Formula; Case; Functional; Remark; Thermochemical reaction threshold ΔE(0 K) [eV]
gas-phase dissociative ionization e⁻ + SiMe2(NC4H8) → SiMe2⁺ + NC4H8 + 2 e⁻; ligand: pyrrolidino; ωB97M-V//ωB97X-D3(BJ); not checked against measurements; 10.49
gas-phase ion-pair formation e⁻ + Ti(NH2)2(NMe2)2 → Ti(NH2)(NMe2)2⁺ + NH2⁻ + e⁻; -; B2GP-PLYP-D3(BJ)//ωB97X-D3(BJ); not checked against measurements; 8.83
gas-phase dissociative ionization e⁻ + HNEtMe → CH2NHMe⁺ + CH3 + 2 e⁻; parent molecule: ethylmethylamine; r²SCAN-D4//ωB97X-D3(BJ); -; 9.09
the gas-phase dissociative ionization e⁻ + ZrCpH2 → ZrH2⁺ + Cp + 2 e⁻; -; ωB97M-V//ωB97X-D3(BJ); not checked against measurements; 11.58
gas-phase negative ion formation via e⁻ + AlH2F → AlHF⁻ + H; -; CCSD(T)//ωB97X-D3(BJ); not checked against measurements; 2.26
gas-phase dissociative ionization e⁻ + Si(NEt2)2 → Si(NEt2)⁺ + NEt2 + 2 e⁻; -; B2GP-PLYP-D3(BJ)//ωB97X-D3(BJ); not checked against measurements; 9.51
gas-phase negative ion formation via e⁻ + AlF2I → AlF2 + I⁻; -; ωB97M-V//ωB97X-D3(BJ); not checked against measurements; 0.54
gas-phase electron-impact dissociative ionization Co(O)H2 + e⁻ → Co(O)H⁺ (rearranged) + H + 2e⁻; -; ωB97M-V//ωB97X-D3(BJ); "not checked against measurements; unsure, as CCSD(T) disagrees; the double hybrid and the other functionals disagree; a species has a lower, rearranged form; the neutral has a lower form"; 7.76
polar dissociation of an isolated SbF2Br molecule to SbFBr⁺ and F⁻ by electron impact; -; r²SCAN-D4//ωB97X-D3(BJ); not checked against measurements; 9.82
the gas-phase ion-pair formation e⁻ + InH(NMe2)2 → InH(NMe2)⁺ + NMe2⁻ + e⁻; -; r²SCAN-D4//ωB97X-D3(BJ); not checked against measurements; 8.35
the gas-phase dissociative electron attachment e⁻ + BH2(SiMe3) → BH(SiMe3) + H⁻; -; PBE0-D3(BJ)//ωB97X-D3(BJ); not checked against measurements; 3.53
the gas-phase ion-pair formation e⁻ + Al(CH2Ph)Cl2 → Al(CH2Ph)Cl⁺ (rearranged) + Cl⁻ + e⁻; -; r²SCAN-D4//ωB97X-D3(BJ); not checked against measurements; 7.86
gas-phase dissociative ionization e⁻ + Ni(CO)3(NCMe) → Ni(CO)2(NCMe)⁺ + CO + 2 e⁻; NCMe: acetonitrile; PBE0-D3(BJ)//ωB97X-D3(BJ); "not checked against measurements; the double hybrid and the other functionals disagree"; 7.47
gas-phase ion-pair formation e⁻ + ZnEtPh → ZnPh⁻ + C2H5⁺ + e⁻; -; ωB97M-V//ωB97X-D3(BJ); not checked against measurements; 9.70
gas-phase dissociative ionization e⁻ + Zn(allyl)Cl → ZnCl + allyl⁺ + 2 e⁻; -; ωB97M-V//ωB97X-D3(BJ); not checked against measurements; 10.50
gas-phase dissociative attachment (e + SnF4(NH3) → NH3 + SnF4⁻); -; PBE0-D3(BJ)//ωB97X-D3(BJ); not checked against measurements; -1.31